Computed values

[PBEsol] In2AlNSb2 (space group Imm2) (remark: doubtful): density of states within about 0.2 eV of the Fermi level = 0.338 states/eV per atom
[PBE] HfZn3 (space group P63/mmc): density of states within about 0.2 eV of the Fermi level = 0.410 states/eV per atom
[PBE] Cu (space group I4/mmm): density of states within about 0.2 eV of the Fermi level = 0.299 states/eV per atom, mean Fermi velocity = 10.93 10⁵ m/s
[PBE] MoPI (space group P-6m2): density of states within about 0.2 eV of the Fermi level = 0.786 states/eV per atom, spin polarisation near the Fermi level = 56.96 %, largest spin moment on one atom = 1.479 μB
[rev-vdW-DF2] VReS2Te2 (space group P-6m2): density of states within about 0.2 eV of the Fermi level = 0.534 states/eV per atom
[PW91] CsTiBr3 (space group P63/mmc), (0001) biaxial strain, ε = +3%: density of states within about 0.2 eV of the Fermi level = 0.505 states/eV per atom, spin polarisation near the Fermi level = 78.78 %
[r²SCAN] Nb3MoRu4 (space group Pmmm), under an applied pressure of 5 GPa: density of states within about 0.2 eV of the Fermi level = 1.065 states/eV per atom
[SCAN] TaVCSi (space group R3m), under an applied pressure of 10 GPa: density of states within about 0.2 eV of the Fermi level = 0.873 states/eV per atom, mean Fermi velocity = 3.524 10⁵ m/s
[PBEsol] Na4MnN2S (space group P4/mmm), under an applied pressure of 4.5 GPa: density of states within about 0.2 eV of the Fermi level = 0.214 states/eV per atom
[PBE] Ba2TiVS6 (space group P-3m1), +2.25% (0001) biaxial strain, out-of-plane dimension fixed (remark: doubtful): density of states within about 0.2 eV of the Fermi level = 0.342 states/eV per atom
[PBEsol] hcp Fe, (10-10) biaxial strain, ε = +0.75% (remark: doubtful): density of states within about 0.2 eV of the Fermi level = 1.273 states/eV per atom, mean Fermi velocity = 3.581 10⁵ m/s
[r²SCAN] fluorite-type PtGa2 (space group Fm-3m): density of states within about 0.2 eV of the Fermi level = 0.355 states/eV per atom, mean Fermi velocity = 11.34 10⁵ m/s, shear modulus (Hill average) = 22.80 GPa, Young's modulus (Hill average) = 64.71 GPa, elastic constant C11 = 154.0 GPa, elastic constant C12 = 123.5 GPa
[LDA] W7Ta (space group C2/m): density of states within about 0.2 eV of the Fermi level = 0.398 states/eV per atom
[LAK] AuMg (space group P63/mmc): density of states within about 0.2 eV of the Fermi level = 0.284 states/eV per atom, mean Fermi velocity = 10.32 10⁵ m/s
[WC] HfWO4 (space group P4/mmm), ε = +1.5% along [001], all other strain components zero: density of states within about 0.2 eV of the Fermi level = 0.769 states/eV per atom
[AM05] TiMoN2 (space group P-3m1), +1.5% biaxial strain in the (0001) plane (remark: doubtful): density of states within about 0.2 eV of the Fermi level = 0.326 states/eV per atom
[PBE] ordered W0.25Mo0.75 (space group P2/m), (001) biaxial strain, ε = -3%: density of states within about 0.2 eV of the Fermi level = 0.590 states/eV per atom
[rSCAN] NbRh (space group P4/mmm): density of states within about 0.2 eV of the Fermi level = 0.798 states/eV per atom, mean Fermi velocity = 6.279 10⁵ m/s
[PBE] Sr2MnVO6 (space group Pmm2), fixed Ba2MnVO6 cell: density of states within about 0.2 eV of the Fermi level = 0.204 states/eV per atom, spin polarisation near the Fermi level = 14.56 %, largest spin moment on one atom = 3.292 μB
[r²SCAN] PdNi3GeSi3 (space group Pm), (100) biaxial strain, ε = +1%: density of states within about 0.2 eV of the Fermi level = 0.273 states/eV per atom, energy relative to the unstrained cell = 2.195 meV/atom, mean in-plane stress, positive in tension = 2.638 GPa
[r2SCAN+SOC] WMoGe2Si2 (space group P4mm), +1% uniaxial strain along [110]: density of states within about 0.2 eV of the Fermi level = 0.105 states/eV per atom
[PBEsol] TiVO4 (space group R-3m): density of states within about 0.2 eV of the Fermi level = 0.525 states/eV per atom, spin polarisation near the Fermi level = 100 %, largest spin moment on one atom = 1.035 μB
[LDA] ordered Mg0.5Cd0.5CuO2 (space group P4mm): density of states within about 0.2 eV of the Fermi level = 0.274 states/eV per atom
[LDA] Ag2CoSn (space group P4/nmm), shear strain of +1.2% between the [001] and [110] directions: density of states within about 0.2 eV of the Fermi level = 0.471 states/eV per atom, energy relative to the unstrained cell = 0.249 meV/atom, shear stress = 0.455 GPa